Simulation summary

PBEsol+D3(BJ) run on BeLi2SiTe4 in No. 82, pressurized to 4 GPa finished: computed band gap = 1.0 eV
DFT-PBEsol run on Mn3PdB2 in No. 42 finished: computed band gap = 0.0 eV
GAM run on Cu3K3P2 in No. 166 finished: computed band gap = 1.5 eV
hybrid DFT (HSE06) run on Cu2AgAsSe4 in No. 121 (remark: doubtful) finished: computed band gap = 0.6 eV
DFT-PBEsol run on Li2RbCsS2 in No. 99 finished: computed band gap = 2.8 eV
WC run on Ba2Bi2O7 in Imma (remark: doubtful: the gap is so narrow that the bands may be crossed or inverted) finished: computed band gap = 0.1 eV
DFT (r2SCAN) run on BaMgAg2Al in Imm2 (remark: doubtful: it relaxed to a cell whose proportions differ from the given one's by over 8%) finished: computed band gap = 0.0 eV
DSH run on Al2Na6As3P in No. 8 finished: computed band gap = 2.2 eV
MS2 run on Ga2BP3 in No. 156, biaxial ε∥ = -2.25%, (0001) plane finished: computed band gap = 0.9 eV
DFT (r2SCAN) run on Hg3ZnTeSe3 in No. 8 finished: computed band gap = 0.0 eV
DFT-PBEsol run on MgSiPAs in No. 24 finished: computed band gap = 1.1 eV
hybrid DFT (HSE06) run on Au2LaSi2 in No. 139 finished: computed band gap = 0.0 eV
hybrid DFT (HSE06) run on Sn2MgS2Se in No. 71 finished: computed band gap = 0.4 eV
PBE0-1/3 run on Y2Cl2I3Br in P1, on the lattice of Sc2Cl2I3Br finished: computed band gap = 4.7 eV
rSCAN run on Ni2PtIrGe2 in No. 99 finished: computed band gap = 0.0 eV
M08-SO run on AgCuSrSiSSe3 in No. 1, using the SrCuAgGeSSe3 cell parameters finished: computed band gap = 3.8 eV
hybrid DFT (HSE06) run on B3N2P in No. 119 finished: computed band gap = 2.3 eV
r2SCAN+rVV10 run on Au3CuF8 in No. 12 finished: computed band gap = 0.8 eV
HSEsol run on CdTi2 in No. 12 finished: computed band gap = 0.0 eV
hybrid DFT (HSE06) run on beta-RbSiH3 finished: computed band gap = 2.9 eV
HSE06+D3 run on OF2 in No. 141, pressurized to 2 GPa (remark: doubtful: two programs disagree under rVV10) finished: computed band gap = 6.0 eV
vdW-DF-C09 run on InAu2Cu in No. 123 finished: computed band gap = 0.0 eV
hybrid DFT (HSE06) run on InZrMg2 in No. 12 finished: computed band gap = 0.0 eV
B1WC run on Sr2TeI2 in No. 164, biaxial ε∥ = +2%, (0001) plane finished: computed band gap = 3.7 eV
DD-RSH-CAM run on MoSnY2O8 in No. 82 finished: computed band gap = 5.4 eV
HSEsol run on Th4N4BrCl3 in I4mm finished: computed band gap = 3.6 eV
hybrid DFT (HSE06) run on CaO2 in Pna21 finished: computed band gap = 5.9 eV
DFT (r2SCAN) run on TaTiCrC3 in No. 44 finished: computed band gap = 0.0 eV
r2SCAN+D4 run on Al3InSb4 in No. 160 finished: computed band gap = 1.1 eV
HSE12s+SOC run on Pd2LaCaAs2 in No. 164, +2.4% axial strain in the [11-20] direction finished: computed band gap = 0.0 eV
v2-sregTM run on Ga3AlCu2O8 in No. 166 finished: computed band gap = 0.0 eV
hybrid DFT (HSE06) run on CaCO3 in C2/m finished: computed band gap = 6.2 eV